Calculated properties

HSE06 ΔSCF on r²SCAN+rVV10 geometries predicts that an N atom (in C6H18MoN3; bonded to 2 C and Mo; one of 3 alike) of reacted Mo(NMe2)4 (split into C6H18MoN3 (on O) and C2H6N (on Si)) on amorphous SiO₂ after drying, with 1.4 free OH/nm² and exposed, strained Si centers (at a coverage of 0.69/nm²) (remark: its lab check passed, but had no case like this; one small patch, and a learned potential made the glass; the surface is metastable, as it has a lower form; other products may be lower) has a N 1s binding energy (referenced to the vacuum level of the adsorbate-free surface, calibrated to one measured line) of 403.23 eV.

r²SCAN ΔSCF on r²SCAN+rVV10 geometries gives an N atom (bonded to 2 C and Zr, and to Ru of the surface; one of 3 alike) of intact adsorbed Zr(NMe2)4 on adsorbate-free Ru (0001) facet (at a coverage of 0.99/nm²) (remark: its lab check passed, but had no case like this) a BE(N 1s) relative to the Fermi edge with single-line experimental calibration of 398.61 eV.

r²SCAN ΔSCF on r²SCAN+rVV10 geometries predicts that an N atom (in C2H6HfN; bonded to 2 C and Hf) of the adsorbed product of the step O-H* + (O)2Hf(NMe2)2* → (O)3Hf(NMe2)* + HNMe2 (earlier: Hf(NMe2)4 binds at O-H and loses NMe2 as HNMe2, then the grafted group loses NMe2 as HNMe2 to another O-H) on hydroxylated m-HfO₂(1̄11) with terminal and bridging OH coverages of 2.3 and 2.3 nm⁻² (at a coverage of 0.76/nm²) (remark: its lab check passed, but had no case like this; the product may have lower forms) has a N 1s binding energy (referenced to the vacuum level of the adsorbate-free surface, calibrated to one measured line) of 402.47 eV.

PBEsol ΔSCF on r²SCAN+rVV10 geometries gives an N atom (bonded to 2 C and Si, and to Al of the surface) of intact adsorbed SiMe3(NMe2) on clean (101̄0)-oriented AlN surface (at a coverage of 1.08/nm²) (remark: its lab check passed, but had no case like this; at best metastable, as a reacted form is lower) a N 1s binding energy (referenced to the vacuum level of the adsorbate-free surface, calibrated to one measured line) of 404.87 eV and a ΔEB(N 1s) relative to the substrate line of 3.52 eV.

r²SCAN ΔSCF on r²SCAN+rVV10 geometries predicts that an N atom (in C3H12HfN3; bonded to 2 H and Hf; one of 2 alike) of the adsorbed product of the step N-Hf(NH2)(NEtMe)2* + NH3 → N-Hf(NH2)2(NEtMe)* + HNEtMe (earlier: Hf(NEtMe)4 binds at N-H and loses NEtMe as HNEtMe, then NH3 replaces the grafted group's NEtMe with NH2, releasing HNEtMe) on β-Si₃N₄ (0001) with surface densities of 6.0 nm⁻² for NH₂ and 6.0 nm⁻² for NH (at a coverage of 0.67/nm²) (remark: its lab check passed, but had no case like this; the product may have lower forms) has a N 1s binding energy (referenced to the vacuum level of the adsorbate-free surface, calibrated to one measured line) of 401.33 eV, a ΔEB(N 1s) relative to the substrate line of 0.91 eV, an initial-state N 1s chemical shift referenced to the substrate signal of 0.04 eV and a final-state contribution to the N 1s core-level shift relative to the substrate peak of 0.87 eV.

PBEsol ΔSCF on r²SCAN+rVV10 geometries gives an N atom (bonded to 2 C and Si, and to Ru of the surface; one of 2 alike) of intact adsorbed SiMe2(NMe2)2 on clean (110)-oriented RuAl surface (at a coverage of 1.00/nm²) (remark: its lab check passed, but had no case like this; the hole is probably overscreened in this small cell) a BE(N 1s) relative to the Fermi edge with single-line experimental calibration of 399.76 eV.

RPBE ΔSCF on r²SCAN+rVV10 geometries gives an N atom (bonded to 2 H and N, and to Ti of the surface) of intact adsorbed N2H4 on bare C54-TiSi2(001) (coverage 0.64 per nm²) (remark: its lab check passed, but had no case like this; the thin slab distorts; the surface is metastable, as it has a lower form) a BE(N 1s) relative to the Fermi edge with single-line experimental calibration of 401.05 eV.

HSE06 ΔSCF on r²SCAN+rVV10 geometries gives an N atom (in C6H6N; bonded to H and C, and to Zn of the surface) of the adsorbed product of the step OH* + aniline → NHPh* + H2O on hydroxylated w-ZnO(0001) with a bridging OH coverage of 5.6 nm⁻² (at a coverage of 0.92/nm²) (remark: the slab has an unscreened polarization field; the slab's own field lowers the top's lines by roughly 0.2 eV against the substrate's; the product may have lower forms) a N 1s binding energy (referenced to the vacuum level of the adsorbate-free surface, calibrated to one measured line) of 400.82 eV.

PBEsol ΔSCF on r²SCAN+rVV10 geometries gives a surface N atom (bonded to 2 H and Si, and to Mo of the adsorbate; 0.1 Å below the adsorbate-free surface's top heavy atom; N-Si 1.80 Å, N-adsorbate Mo 2.35 Å) beside intact adsorbed MoO2Cl2 on NH₂- and H-passivated Si(100)-2×1 (one of each per dimer, NH₂ lining one side of the row and H the other) (at a coverage of 0.85/nm²) (remark: its lab check passed, but had no case like this; at best metastable, as a reacted form is lower) a N 1s binding energy (referenced to the vacuum level of the adsorbate-free surface, calibrated to one measured line) of 403.12 eV.

LAK ΔSCF on r²SCAN geometries gives an N atom (bonded to 1 N at 1.34 Å and 3 Ti at 1.94 to 2.01 Å; 2.6 Å from the defect's centre; 0.3 Å into the electrode from the electrode's outer plane) at interstitial F (2.3 Å into the electrode from the electrode's outer plane) in a stack of amorphous HfO₂ layer between (001)-oriented TiN electrodes with an additional 5.2 oxygen atoms per square nanometre (remark: atoms' shifts narrowly missed their lab check; one small model of the interface; the stack has a lower, rebuilt form; includes a wider rearrangement of the stack; atoms move off their sites; a lower structure may be missing) a N 1s XPS peak position in binding energy (EF = 0, calibrated to one measured peak) of 397.32 eV and a N 1s BE shift vs. the mean BE inside the defect-free electrode of 0.08 eV.

PBEsol ΔSCF on r²SCAN+rVV10 geometries gives an N atom (bonded to 2 H and C, and to Al of the surface) of intact adsorbed BuNH2 on amorphous Al₂O₃ surface with OH at an areal density of 7.2 nm⁻² (at a coverage of 0.90/nm²) (remark: one small patch, and a learned potential made the glass; the surface is metastable, as it has a lower form) a N 1s binding energy (referenced to the vacuum level of the adsorbate-free surface, calibrated to one measured line) of 405.97 eV.

r²SCAN ΔSCF on r²SCAN+rVV10 geometries predicts that a surface N atom (bonded to 5 Ti, and to Mo of the adsorbate; 0.1 Å below the adsorbate-free surface's top heavy atom) beside the adsorbed product of the step MoO2Cl* → MoO2* + Cl* (earlier: MoO2Cl2 dissociates at its bond to Cl) on clean (100)-oriented TiN surface (at a coverage of 0.86/nm²) (remark: its lab check passed, but had no case like this; the product may have lower forms) has a BE(N 1s) relative to the Fermi edge with single-line experimental calibration of 397.69 eV, a ΔEB(N 1s) relative to the substrate line of 0.47 eV, an initial-state N 1s chemical shift referenced to the substrate signal of 0.45 eV and a final-state contribution to the N 1s core-level shift relative to the substrate peak of 0.02 eV.

PBEsol ΔSCF on r²SCAN+rVV10 geometries predicts that an N atom (bonded to C and Nb) of gaseous (tert-butylimido)tris(diethylamido)niobium (Nb(NtBu)(NEt2)3) (free molecule) (remark: its lab check passed, but lacked some of these elements) has a N 1s binding energy (referenced to the vacuum level, calibrated to one measured line) of 401.84 eV and a N 1s CLS relative to N coordinated to 3 H in an isolated NH₃ molecule of -3.68 eV.

PBEsol ΔSCF on r²SCAN geometries gives an N atom (bonded to 6 Ti at 2.09 to 2.15 Å; 4.2 Å into the electrode from the electrode's outer plane) in a stack of TiN(001)/m-ZrO₂(010)/TiN(001) stack (remark: atoms' shifts narrowly missed their lab check; one small model of the interface; the stack has a lower, rebuilt form; the stack's own moments are left out) a N 1s XPS peak position in binding energy (EF = 0, calibrated to one measured peak) of 397.24 eV, a ΔBE (N 1s, vs. electrode-interior mean) of -0.02 eV, a N 1s XPS shift (initial-state part, referenced to the average peak position inside the electrode) of -0.02 eV and a N 1s final-state shift (screening part only) relative to the electrode-interior mean of 0.00 eV.

r²SCAN ΔSCF on r²SCAN+rVV10 geometries gives an N atom (bonded to 2 H and C, and to Mo of the surface) of intact adsorbed aniline on O-covered Mo(110) (0.50 ML, threefold sites, 2×1) (at a coverage of 0.89/nm²) (remark: its lab check passed, but had no case like this) a BE(N 1s) relative to the Fermi edge with single-line experimental calibration of 400.21 eV.

PBEsol ΔSCF on r²SCAN geometries predicts that an N atom (bonded to 1 Al at 2.04 Å and 5 Ti at 2.07 to 2.23 Å; bonded to the added Al; 1.0 Å into the electrode from the electrode's outer plane that the polarization points towards) at Al on Ti's site (in the electrode's outer plane that the polarization points towards) in a stack of orthorhombic Hf₀.₅Zr₀.₅O₂ slab between the (111) surfaces of two TiN electrodes, with a further 5.6 O atoms per square nanometre (remark: atoms' shifts narrowly missed their lab check; one small model of the interface; the oxide has a head-to-head domain wall) has a N 1s XPS peak position in binding energy (EF = 0, calibrated to one measured peak) of 397.57 eV, a N 1s BE shift vs. the mean BE inside the defect-free electrode of 0.33 eV, a N 1s ΔBE (initial-state part, ref. mean BE inside the electrode without the defect) of 0.14 eV and a total minus initial-state N 1s core-level shift, both measured from the mean line inside the electrode in the defect-free model of 0.19 eV.

PBEsol ΔSCF on r²SCAN+rVV10 geometries predicts that an N atom (bonded to 2 H and C, and to Rh of the surface) of intact adsorbed aniline on adsorbate-free Rh (111) facet (at a coverage of 1.01/nm²) (remark: its lab check passed, but had no case like this) has a BE(N 1s) relative to the Fermi edge with single-line experimental calibration of 400.27 eV.

RPBE ΔSCF on r²SCAN+rVV10 geometries predicts that an N atom (bonded to H and 2 B; one of 3 alike) of gaseous borazine (isolated molecule) has a N 1s binding energy (referenced to the vacuum level, calibrated to one measured line) of 404.47 eV and a N 1s CLS relative to N coordinated to 3 H in an isolated NH₃ molecule of -1.05 eV.